First-principles data

r²SCAN predicts that Ba3SrO4 [#65] has a computed electronic band gap of 2.44 eV.
HSE predicts that GaAl7P2As6 [#6] (-2% equibiaxial strain in (100)) has a computed electronic band gap of 1.91 eV.
HSE predicts that Mn2C [#194] (at the lattice parameters of Mn2N) has a computed electronic band gap of 0.00 eV.
HSE gives alpha-PbO [P4/nmm] (-2% uniaxial strain along [100]) a computed electronic band gap of 1.88 eV. When unstrained PbO (tetragonal, P4/nmm) is measured, the band gap is 1.9 eV (indirect).
r2SCAN+D3(BJ) gives SnS2 [R-3m] (at 4 GPa) a computed electronic band gap of 1.39 eV. In the lab, SnS2 (P-3m1) shows a band gap of 2.1 eV (n-type).
GGA-PBEsol predicts that PdGaF6 [#2] has a computed electronic band gap of 0.00 eV.
r²SCAN gives HfZrTiSiSe8 [I-4] a computed electronic band gap of 0.45 eV.
PBEsol+DMFT predicts that ZrCrAs [#62] (at the lattice parameters of ZrCrP) has a computed electronic band gap of 0.00 eV.
HSE gives rhombohedral lanthanum gallate [#167] a computed electronic band gap of 5.55 eV. Experimentally, LaGaO3 (orthorhombic perovskite, Pnma) has a band gap of 4.4 eV.
HSE gives Mg2CoSn [#194] (+0.5% equibiaxial strain in (0001)) a computed electronic band gap of 0.00 eV.
HSE gives CdPb4S4Se [#160] a computed electronic band gap of 1.03 eV.
HSE06@PBE gives GaAl3B2N6 [P3m1] (at 5 GPa) a computed electronic band gap of 5.12 eV.
HSE gives TiMoTaC3 [#156] (at a pressure of 16 GPa) a computed electronic band gap of 0.00 eV.
HSE predicts that Pd6AuCu2Sn3 [#47] has a computed electronic band gap of 0.00 eV.
rev-vdW-DF2 gives NbHfPt2Se8 [#12] (at the lattice parameters of NbHfPt2S8) a computed electronic band gap of 0.00 eV.
HSEsol predicts that RuIn3 [#136] has a computed electronic band gap of 0.49 eV.